DFT results

| compound | space group | theory | remark | energy of mixing ΔE_mix (reference states: Cr2TiHf2N5 and W2TiHf2N5, both in space group Imm2) [meV/atom] |
|---|---|---|---|---|
| CrWTiHf2N5 | Imm2 | GGA-PBEsol | doubtful: the cell and its end members may not have kept one structure | -2.080 |